Relaxed structures from a DFT study of interstitial O near the interface of amorphous HfO2 on amorphous Al2O3

They can include metastable forms and reference structures, such as a clean host or a free molecule. Learned potentials proposed many of the starting structures, and made any amorphous part.

A periodic cell (Al52Hf40O159), relaxed in r2SCAN:
251
Lattice="11 0 0 0 11 0 0 0 23.3476" pbc="T T T"
Al 3.329 7.167 0.013
O 0.77 4.524 0.151
Hf 0.069 6.562 0.25
Hf 1.206 9.507 0.342
Hf 4.706 2.307 0.447
O 2.43 0.176 0.535
O 9.684 3.091 0.509
O 3.774 5.456 0.526
O 7.145 7.26 0.641
Hf 8.18 1.858 0.815
Hf 4.532 9.996 0.969
Hf 8.085 8.949 1.082
O 1.766 7.61 1.162
O 10.074 8.241 1.154
O 4.442 7.83 1.324
O 8.612 10.994 1.473
O 7.494 4.967 1.591
O 0.998 1.943 1.683
O 6.333 9.832 1.793
Hf 5.368 5.825 1.854
O 4.413 1.162 2.017
O 5.074 3.766 1.965
O 10.202 5.652 2.019
Hf 0.083 3.775 2.152
O 0.899 9.856 2.358
O 7.067 1.769 2.624
O 3.454 9.94 2.648
Hf 2.355 0.724 2.758
O 1.656 4.407 3.046
Hf 2.905 8 3.059
Hf 10.675 8.326 3.156
O 8.454 9.032 3.167
Hf 8.443 5.262 3.332
O 3.915 6.283 3.32
Hf 7.398 10.895 3.364
O 9.554 3.481 3.536
O 6.61 6.459 3.496
Hf 5.285 2.634 3.667
O 1.194 7.169 3.69
O 3.473 1.837 4.139
O 9.424 6.957 4.194
O 1.255 0.861 4.444
O 7.097 3.977 4.351
O 8.964 0.563 4.496
O 4.509 4.231 4.613
Hf 2.597 5.17 4.607
Hf 7.46 7.933 4.733
O 6.357 9.753 4.713
O 3.201 8.534 4.947
O 10.777 9.155 4.98
Hf 8.389 2.516 5.064
O 6.448 1.57 5.162
Hf 10.765 0.106 5.485
O 1.894 3.525 5.579
Hf 5.714 5.554 5.642
O 7.739 6.062 5.782
O 5.747 7.587 5.851
O 1.306 6.056 6.046
Hf 4.631 9.286 6.003
O 4.169 0.266 6.065
Hf 2.619 1.633 6.1
Hf 10.498 7.183 6.111
O 10.28 2.091 6.194
O 10.032 5.089 6.15
O 8.581 8.612 6.221
O 3.798 5.874 6.444
O 1.409 0.02 6.833
O 8.091 3.179 6.922
O 4.324 2.814 6.989
Hf 0.616 4.133 7.022
Hf 5.649 1.242 7.175
O 0.9 8.204 7.324
O 9.896 10.626 7.409
O 7.726 0.825 7.514
O 6.254 5.004 7.529
Hf 8.402 5.113 7.513
Hf 2.549 6.947 7.646
Hf 7.917 9.836 7.583
O 5.873 10.119 7.664
O 1.571 2.429 7.834
O 3.688 8.696 7.82
O 9.567 6.933 7.887
Hf 9.422 1.803 8.096
O 10.043 3.813 8.444
O 1.457 5.359 8.412
Hf 0.627 9.932 8.361
O 3.847 0.798 8.633
Hf 4.848 4.016 8.612
O 5.994 2.358 8.916
O 4.082 5.894 9.242
O 10.986 0.813 9.382
O 8.396 9.259 9.374
Hf 4.275 9.941 9.384
Hf 2.192 1.642 9.599
O 8.364 5.487 9.576
O 3.135 3.509 9.668
O 2.119 10.351 9.723
Hf 9.416 7.345 9.896
O 10.995 8.678 9.927
O 8.873 2.17 10.022
O 2.266 7.322 9.951
O 5.778 8.446 9.981
Hf 2.167 5.22 10.289
O 5.855 10.955 10.357
O 0.738 3.818 10.578
Hf 9.536 4.054 10.559
O 5.516 3.961 10.777
Hf 4.471 7.155 10.802
Hf 5.591 1.885 10.874
Hf 7.217 9.617 11.044
O 10.501 6.088 11.072
O 3.707 1.474 11.229
O 3.65 9.002 11.214
Hf 10.19 0.854 11.314
Hf 1.546 8.932 11.343
O 8.292 7.877 11.484
O 1.277 1.46 11.584
O 8.246 0.248 11.776
O 8.086 4.236 12.016
O 3.238 5.903 11.989
O 6.041 6.457 12.001
Al 6.393 4.715 12.058
O 10.981 10.116 12.104
O 10.163 2.705 12.18
Al 0.867 3.193 12.238
Al 2.733 1.205 12.722
O 6.448 2.008 12.7
Al 10.893 6.359 12.79
O 1.268 7.481 12.794
Al 7.318 7.346 12.906
O 6.724 9.11 12.97
O 0.669 4.804 13.109
O 8.712 6.031 13.235
O 2.128 10.437 13.21
Al 8.099 1.247 13.346
O 2.246 2.913 13.359
O 4.238 0.627 13.636
Al 2.802 6.595 13.61
O 9.813 0.683 13.705
O 6.45 4.475 13.852
O 9.599 7.025 13.93
Al 0.337 10.628 13.885
Al 8.219 4.367 13.98
O 3.593 8.19 13.979
Al 5.613 1.511 14.205
O 8.578 2.703 14.348
Al 3.585 10.007 14.258
O 6.994 0.425 14.55
O 4.37 5.852 14.497
Al 1.522 4.103 14.678
O 6.763 7.328 14.71
Al 6.819 9.659 14.671
O 0.881 1.176 14.872
Al 10.23 2.083 14.907
Al 4.899 7.518 15.033
O 1.96 5.856 15.063
Al 5.304 4.545 15.167
O 10.846 9.588 15.234
O 10.829 3.786 15.322
O 5.174 9.483 15.338
O 5.194 2.721 15.452
O 8.231 9.181 15.627
O 8.434 5.187 15.723
O 3.101 10.825 15.78
Al 8.259 7.32 15.861
Al 2.202 1.349 16.031
O 2.41 3.205 15.98
O 9.698 1.202 16.346
Al 10.262 5.175 16.427
O 9.961 7.064 16.427
Al 9.325 10.411 16.372
Al 0.056 8.438 16.565
O 4.28 7.31 16.684
Al 2.318 6.26 16.808
O 5.848 4.881 16.87
Al 4.342 10.286 17.017
Al 5.537 2.344 17.215
O 1.633 7.905 17.181
Al 7.643 4.689 17.302
O 0.772 5.452 17.328
O 7.269 2.855 17.357
O 7.346 7.144 17.442
O 5.362 0.662 17.471
O 8.02 -0.001 17.6
Al 8.55 1.669 17.565
O 2.519 1.557 17.739
O 10.355 9.709 17.655
Al 2.544 3.396 17.776
Al 5.607 7.595 17.803
O 9.59 4.386 17.918
O 3.22 5.157 17.904
O 5.493 9.298 18.035
O 2.947 10.076 18.201
O 4.44 3.148 18.434
Al 4.932 4.961 18.467
Al 6.801 10.32 18.646
Al 2.122 8.659 18.703
O 1.18 3.533 18.952
Al 0.184 5.039 19.015
O 9.152 2.069 19.142
O 7.621 5.142 19.051
O 5.323 6.573 19.174
Al 8.012 7.011 19.241
Al 2.702 0.515 19.251
Al 10.703 10.385 19.253
O 9.722 6.914 19.525
O 7.627 8.909 19.459
O 0.873 0.64 19.552
Al 8.823 3.862 19.58
O 0.692 8.998 19.696
O 1.131 6.266 19.946
O 3.079 7.928 19.951
O 6.712 0.454 20.099
Al 1.013 2.305 20.207
O 2.766 1.996 20.296
O 5.372 4.445 20.285
Al 3.993 3.216 20.396
O 9.463 10.8 20.407
Al 8.277 1.296 20.534
O 10.278 4.251 20.536
Al 0.012 7.562 20.465
O 3.803 10.656 20.533
Al 2.705 6.318 20.773
O 7.852 3.064 20.865
Al 5.748 6.113 20.981
O 7.273 7.023 20.975
O 2.994 4.54 21.118
Al 4.003 8.902 21.144
Al 7.266 8.765 21.176
Al 5.299 0.329 21.265
O 5.084 2.26 21.434
O 5.68 9.399 21.557
Al 6.4 3.512 21.652
O 4.345 6.98 21.72
O 0.49 2.427 21.913
O 0.088 8.097 22.177
Al 9.549 10.651 22.153
O 8.481 1.034 22.317
Al 10.388 3.889 22.347
O 6.424 5.127 22.41
O 1.956 6.359 22.42
O 8.4 9.323 22.431
O 9.461 5.555 22.724
O 3.134 8.98 22.779
Al 2.521 4.576 22.897
O 0.09 10.97 22.9
O 5.185 0.417 23.045
O 2.837 2.813 23.234
Al 1.358 1.564 23.288
O 6.635 2.753 23.31
Al 7.8 5.738 23.344

A periodic cell (Al52Hf40O159, charge +1, net moment 1 μB), relaxed in r2SCAN:
251
Lattice="11 0 0 0 11 0 0 0 23.3476" pbc="T T T"
Al 3.309 7.156 0.042
O 0.752 4.508 0.155
Hf 0.048 6.544 0.26
Hf 1.196 9.493 0.328
Hf 4.696 2.275 0.439
O 2.426 0.16 0.54
O 9.67 3.072 0.516
O 3.756 5.447 0.549
O 7.088 7.245 0.64
Hf 8.171 1.83 0.811
Hf 4.5 9.988 1.002
Hf 8.044 8.932 1.086
O 1.728 7.607 1.202
O 10.014 8.2 1.155
O 4.409 7.823 1.359
O 8.584 10.967 1.484
O 7.481 4.97 1.6
O 0.982 1.927 1.673
Hf 5.369 5.811 1.847
O 6.302 9.816 1.822
O 4.412 1.118 2.011
O 5.066 3.738 1.961
O 10.186 5.617 2.025
Hf 0.056 3.748 2.139
O 0.847 9.888 2.331
O 7.069 1.755 2.634
Hf 2.336 0.71 2.743
O 3.412 9.911 2.701
O 1.654 4.395 3.014
Hf 2.879 7.973 3.111
Hf 10.635 8.38 3.129
O 8.433 9.027 3.175
Hf 8.446 5.26 3.34
O 3.896 6.258 3.334
Hf 7.373 10.876 3.376
O 9.538 3.462 3.533
O 6.592 6.441 3.508
Hf 5.3 2.607 3.654
O 1.128 7.217 3.74
O 3.481 1.812 4.125
O 9.423 6.97 4.173
O 7.076 3.95 4.348
O 1.251 0.841 4.428
O 8.959 0.535 4.494
O 4.522 4.209 4.606
Hf 2.624 5.067 4.555
Hf 7.473 7.913 4.742
O 6.339 9.715 4.727
Hf 8.385 2.489 5.04
O 3.229 8.41 5.037
O 10.748 9.164 4.983
O 6.452 1.531 5.164
Hf 10.759 0.106 5.477
O 1.869 3.47 5.537
Hf 5.776 5.51 5.621
O 7.794 6.003 5.715
O 5.75 7.521 5.877
O 1.45 6.04 6.02
Hf 10.634 7.176 6.028
Hf 4.666 9.262 6.029
O 4.172 0.229 6.107
Hf 2.633 1.609 6.062
O 10.137 5.095 6.1
O 10.301 2.065 6.178
O 8.553 8.595 6.244
O 3.912 5.601 6.701
O 1.449 0.013 6.805
O 4.3 2.777 6.92
O 8.142 3.175 6.888
Hf 0.672 4.118 7.021
Hf 5.651 1.239 7.206
O 0.977 8.219 7.264
O 9.935 10.611 7.424
O 6.354 5.015 7.53
Hf 8.486 5.104 7.462
O 7.735 0.828 7.558
Hf 2.613 6.94 7.608
Hf 7.951 9.831 7.603
O 5.903 10.095 7.697
O 1.637 2.418 7.837
O 9.694 6.925 7.833
O 3.731 8.681 7.866
Hf 9.452 1.793 8.075
Hf 0.73 9.952 8.33
O 10.098 3.802 8.404
Hf 4.746 4.151 8.411
O 1.473 5.384 8.403
O 3.971 0.814 8.744
O 5.953 2.508 8.83
O 3.974 6.048 9.317
O 0.026 0.81 9.372
O 8.418 9.17 9.374
Hf 4.351 9.912 9.439
O 8.423 5.491 9.505
Hf 2.226 1.674 9.64
O 3.185 3.577 9.665
Hf 9.488 7.313 9.814
O 2.18 10.377 9.757
O 1.99 7.417 9.86
O 0.138 8.62 9.877
O 8.882 2.19 9.986
O 5.843 8.452 10.055
Hf 2.111 5.235 10.299
O 0.793 3.741 10.537
Hf 9.569 4.058 10.52
O 5.922 10.959 10.469
Hf 5.548 1.973 10.756
O 5.563 4.059 10.792
Hf 4.67 7.079 10.924
O 10.571 6.021 10.984
Hf 7.325 9.613 11.102
O 3.649 8.846 11.187
Hf 10.198 0.886 11.29
O 3.699 1.552 11.258
O 8.093 7.54 11.387
Hf 1.548 8.964 11.425
O 1.282 1.467 11.612
O 9.231 8.457 11.712
O 8.266 0.315 11.764
O 3.145 6.049 11.947
O 8.246 4.423 12.05
O 10.164 2.732 12.131
Al 6.503 4.641 12.111
O 6.116 6.409 12.139
O 0.003 10.16 12.074
Al 0.868 3.202 12.242
O 6.437 2.146 12.624
Al 2.738 1.245 12.744
Al 10.724 6.325 12.754
O 1.097 7.497 12.84
O 6.904 9.023 13.017
O 0.654 4.824 13.08
Al 7.418 7.236 13.106
O 2.137 10.443 13.189
Al 8.115 1.358 13.297
O 2.245 2.95 13.367
O 4.23 0.661 13.65
O 9.045 6.33 13.561
Al 2.708 6.633 13.621
O 9.822 0.74 13.676
O 6.598 4.578 13.904
Al 0.326 10.682 13.874
Al 8.386 4.535 14.004
O 3.528 8.207 13.993
Al 5.612 1.592 14.135
O 8.621 2.8 14.3
Al 3.581 10.03 14.27
O 6.992 0.492 14.457
O 4.352 5.865 14.46
Al 1.52 4.115 14.685
Al 6.832 9.735 14.66
O 6.72 7.261 14.813
O 0.879 1.204 14.865
Al 10.217 2.115 14.909
Al 4.864 7.532 15.035
Al 5.367 4.619 15.145
O 1.936 5.864 15.078
O 10.819 9.637 15.207
O 10.82 3.822 15.32
O 5.176 9.498 15.275
O 5.206 2.804 15.382
O 8.207 9.182 15.625
O 8.428 5.198 15.81
O 3.058 10.807 15.782
Al 8.197 7.314 15.936
Al 2.189 1.35 16.043
O 2.387 3.207 15.994
O 9.971 7.083 16.217
O 9.656 1.21 16.325
Al 10.242 5.185 16.445
Al 9.32 10.412 16.358
Al 0.057 8.454 16.504
O 4.278 7.34 16.694
Al 2.28 6.267 16.823
O 5.841 4.895 16.887
Al 4.331 10.31 17.013
Al 5.503 2.393 17.154
O 1.619 7.926 17.162
O 5.305 0.72 17.338
Al 7.629 4.655 17.337
O 7.246 2.847 17.352
O 0.726 5.504 17.357
O 7.347 7.168 17.511
Al 8.516 1.656 17.566
O 10.346 9.692 17.634
O 8.011 10.978 17.605
O 2.488 1.551 17.75
Al 2.535 3.392 17.788
Al 5.596 7.616 17.826
O 9.59 4.375 17.945
O 3.192 5.174 17.908
O 5.518 9.335 18.02
O 2.954 10.073 18.211
O 4.411 3.161 18.418
Al 4.902 4.974 18.468
Al 2.112 8.659 18.699
Al 6.86 10.26 18.693
O 1.167 3.543 18.955
Al 0.158 5.046 19.036
O 9.127 2.052 19.141
O 7.612 5.121 19.077
O 5.31 6.58 19.19
Al 10.689 10.376 19.24
Al 2.683 0.51 19.259
Al 8.003 6.972 19.285
O 9.724 6.884 19.521
O 7.643 8.868 19.509
O 0.852 0.635 19.554
Al 8.818 3.84 19.595
O 0.675 8.99 19.689
O 1.115 6.255 19.977
O 3.058 7.92 19.957
O 6.7 0.434 20.096
Al 0.995 2.306 20.203
O 2.749 1.993 20.297
O 5.357 4.434 20.284
Al 3.977 3.21 20.402
O 9.446 10.778 20.398
Al 8.264 1.279 20.54
Al 0.003 7.558 20.471
O 10.267 4.232 20.552
O 3.775 10.646 20.552
Al 2.688 6.312 20.796
O 7.845 3.045 20.881
Al 5.719 6.094 20.999
O 7.263 6.983 21.014
O 2.985 4.534 21.137
Al 7.247 8.725 21.214
Al 3.979 8.89 21.154
Al 5.284 0.305 21.265
O 5.068 2.243 21.439
O 5.662 9.377 21.545
Al 6.386 3.492 21.657
O 4.322 6.97 21.736
O 0.478 2.415 21.914
Al 9.544 10.623 22.143
O 0.078 8.096 22.186
O 8.476 1.006 22.32
Al 10.375 3.872 22.352
O 6.386 5.099 22.431
O 1.94 6.353 22.449
O 8.386 9.305 22.446
O 9.441 5.543 22.733
O 3.118 8.963 22.798
Al 2.509 4.563 22.913
O 0.085 10.958 22.888
O 5.174 0.381 23.048
O 2.828 2.797 23.243
Al 1.349 1.549 23.279
O 6.626 2.723 23.314
Al 7.774 5.729 23.34

A periodic cell (Al52Hf40O159, charge +2), relaxed in r2SCAN:
251
Lattice="11 0 0 0 11 0 0 0 23.3476" pbc="T T T"
Al 3.337 7.146 0.051
O 0.769 4.486 0.156
Hf 0.077 6.522 0.279
Hf 1.222 9.466 0.319
Hf 4.696 2.227 0.449
O 9.681 3.065 0.516
O 3.785 5.426 0.549
O 2.457 0.127 0.582
O 7.129 7.236 0.64
Hf 8.175 1.833 0.815
Hf 8.072 8.921 1.074
Hf 4.508 9.972 1.06
O 1.793 7.601 1.204
O 10.048 8.184 1.162
O 4.427 7.805 1.387
O 8.61 10.972 1.487
O 7.491 4.94 1.582
O 0.979 1.879 1.687
Hf 5.383 5.75 1.835
O 6.332 9.801 1.812
O 4.429 1.064 2.042
O 5.069 3.691 1.967
O 10.195 5.57 2.016
Hf 0.06 3.7 2.127
O 0.872 9.896 2.321
O 7.082 1.749 2.643
Hf 2.323 0.663 2.774
O 3.454 9.859 2.835
O 1.696 4.352 2.939
Hf 2.901 7.911 3.13
Hf 10.651 8.429 3.136
O 8.46 9.031 3.164
Hf 8.483 5.238 3.305
O 3.927 6.209 3.344
Hf 7.42 10.877 3.357
O 9.562 3.438 3.543
O 6.622 6.41 3.502
O 1.125 7.233 3.641
Hf 5.284 2.535 3.661
O 3.43 1.825 4.117
O 9.425 6.963 4.133
O 7.122 3.968 4.37
O 8.961 0.526 4.533
O 1.256 0.767 4.48
Hf 2.639 4.947 4.506
O 4.562 4.155 4.58
Hf 7.474 7.917 4.706
O 6.349 9.717 4.685
O 10.754 9.157 5
Hf 8.397 2.491 5.074
O 6.452 1.546 5.195
O 3.175 8.156 5.237
O 1.817 3.428 5.538
Hf 5.833 5.5 5.523
Hf 10.75 0.093 5.553
O 7.836 6.059 5.752
O 5.752 7.521 5.815
O 1.377 6.009 5.864
O 4.148 0.215 6.031
Hf 10.417 7.159 6.05
Hf 4.689 9.286 5.974
Hf 2.597 1.577 6.097
O 10.282 2.055 6.213
O 10.097 5.089 6.161
O 8.578 8.593 6.211
O 3.943 5.541 6.59
O 1.404 0.012 6.912
O 4.264 2.747 6.859
O 8.143 3.174 6.93
Hf 0.681 4.15 7.043
Hf 5.62 1.224 7.218
Hf 2.668 7.015 7.154
O 0.844 8.25 7.165
O 6.347 4.997 7.457
Hf 8.449 5.108 7.521
O 9.896 10.611 7.471
O 7.7 0.835 7.614
Hf 7.932 9.84 7.588
O 5.888 10.083 7.601
O 3.768 8.707 7.792
O 1.613 2.451 7.859
O 9.609 6.949 7.897
Hf 9.42 1.82 8.113
Hf 4.713 4.168 8.265
O 1.676 5.42 8.298
O 10.098 3.85 8.448
Hf 0.641 9.915 8.445
O 3.876 0.764 8.641
O 5.891 2.544 8.814
O 1.925 7.861 9.033
O 4.083 6.013 9.326
O 10.995 0.837 9.401
O 8.309 9.242 9.384
Hf 4.283 9.903 9.441
Hf 2.188 1.609 9.623
O 3.301 3.457 9.624
O 8.338 5.517 9.562
O 2.12 10.411 9.825
Hf 9.363 7.386 9.911
O 8.861 2.236 10.021
O 10.88 8.82 10.047
O 5.795 8.497 10.061
Hf 2.313 5.102 10.202
O 1.723 7.246 10.162
O 5.822 0.028 10.396
O 0.84 3.814 10.547
Hf 9.561 4.122 10.551
Hf 5.479 2.072 10.769
O 5.528 4.102 10.923
Hf 4.705 7.068 10.925
O 10.445 6.089 11.054
O 3.529 8.767 11.102
Hf 7.221 9.71 11.109
O 3.654 1.513 11.247
Hf 10.155 0.941 11.323
O 1.245 1.483 11.628
O 8.372 7.968 11.554
Hf 1.42 9.06 11.564
O 8.235 0.336 11.792
O 3.134 6.029 11.921
O 10.169 2.791 12.13
O 8.258 4.466 12.098
O 6.224 6.508 12.11
Al 0.877 3.241 12.245
Al 6.529 4.74 12.151
O 10.891 10.203 12.207
O 6.403 2.112 12.638
Al 2.708 1.262 12.748
Al 10.716 6.311 12.805
O 1.065 7.517 12.888
Al 7.511 7.402 13.034
O 6.777 9.15 13.024
O 0.644 4.831 13.124
O 2.095 10.447 13.199
Al 8.061 1.396 13.342
O 2.249 2.969 13.369
O 9.057 6.386 13.61
Al 2.706 6.639 13.61
O 4.183 0.673 13.669
O 9.771 0.811 13.715
O 6.58 4.606 13.926
Al 0.266 10.75 13.94
Al 8.368 4.591 14.034
O 3.533 8.222 13.962
Al 5.568 1.603 14.15
O 8.59 2.854 14.327
Al 3.553 10.04 14.285
O 4.349 5.886 14.424
O 6.958 0.537 14.528
Al 1.508 4.126 14.704
Al 6.794 9.775 14.693
O 6.735 7.329 14.766
O 0.854 1.248 14.88
Al 10.178 2.167 14.943
Al 4.882 7.557 15.004
Al 5.34 4.628 15.147
O 1.953 5.874 15.087
O 10.797 9.675 15.249
O 5.137 9.522 15.311
O 5.168 2.823 15.391
O 10.807 3.854 15.356
O 8.197 9.212 15.619
O 8.418 5.231 15.83
O 3.012 10.804 15.796
Al 8.193 7.332 15.91
O 2.374 3.217 16.009
Al 2.171 1.362 16.057
O 9.969 7.108 16.234
O 9.641 1.232 16.349
Al 9.303 10.43 16.379
Al 10.233 5.222 16.465
Al 0.049 8.478 16.532
O 4.288 7.331 16.666
Al 2.284 6.285 16.829
O 5.822 4.912 16.887
Al 4.32 10.307 17.011
Al 5.483 2.401 17.155
O 1.619 7.942 17.175
O 5.268 0.732 17.339
Al 7.601 4.669 17.331
O 7.224 2.863 17.357
O 0.723 5.528 17.374
O 7.35 7.174 17.501
Al 8.486 1.664 17.576
O 7.984 10.988 17.609
O 10.323 9.702 17.661
O 2.481 1.559 17.763
Al 2.53 3.403 17.8
Al 5.598 7.615 17.814
O 3.183 5.188 17.917
O 9.589 4.396 17.965
O 5.515 9.334 18.028
O 2.957 10.072 18.225
O 4.4 3.172 18.426
Al 4.889 4.982 18.471
Al 2.113 8.661 18.72
Al 6.861 10.25 18.709
O 1.164 3.555 18.966
O 9.112 2.059 19.144
Al 0.154 5.062 19.057
O 7.622 5.128 19.074
O 5.317 6.581 19.187
Al 2.688 0.511 19.269
Al 8.021 6.99 19.274
Al 10.692 10.382 19.254
O 9.741 6.869 19.529
O 7.673 8.869 19.507
O 0.857 0.639 19.561
Al 8.82 3.836 19.607
O 0.674 8.992 19.705
O 1.125 6.252 20.003
O 3.064 7.915 19.97
O 6.703 0.433 20.104
Al 1 2.309 20.212
O 2.754 1.996 20.3
O 5.375 4.429 20.286
Al 3.992 3.202 20.403
O 9.453 10.794 20.409
Al 8.263 1.281 20.548
Al 0.014 7.555 20.489
O 10.271 4.222 20.56
O 3.773 10.643 20.566
Al 2.701 6.305 20.811
O 7.848 3.049 20.898
Al 5.736 6.092 20.999
O 7.281 6.98 21.009
O 3.005 4.525 21.145
Al 7.272 8.723 21.213
Al 3.996 8.883 21.162
Al 5.291 0.289 21.275
O 5.07 2.23 21.453
O 5.684 9.37 21.518
Al 6.386 3.485 21.673
O 4.34 6.962 21.743
O 0.49 2.402 21.925
O 0.116 8.085 22.205
Al 9.566 10.638 22.152
O 8.483 1.008 22.33
Al 10.394 3.862 22.354
O 6.399 5.098 22.437
O 8.417 9.304 22.442
O 1.962 6.333 22.468
O 9.47 5.544 22.736
O 3.152 8.956 22.811
Al 2.526 4.54 22.92
O 0.121 10.952 22.885
O 5.171 0.339 23.063
Al 1.358 1.515 23.29
O 6.616 2.707 23.324
O 2.834 2.769 23.257
Al 7.799 5.723 23.33
